Computed values

According to r²SCAN ΔSCF on r²SCAN+rVV10 geometries, a Co atom (in a molecule with no bond to the surface; bonded to 7 C) of intact adsorbed CoCp(CO)2 on amorphous InGaZnO4 with 6.9 OH per nm² (coverage 0.86 per nm²) (remark: its lab check passed, but had no case like this; one small patch, and a learned potential made the glass; the surface is metastable, as it has a lower form; its calibration, in a metal, may not carry over; less sure for a transition metal in a compound) has a Co 2p3/2 binding energy (referenced to the vacuum level of the adsorbate-free surface, calibrated to one measured line) of 786.17 eV.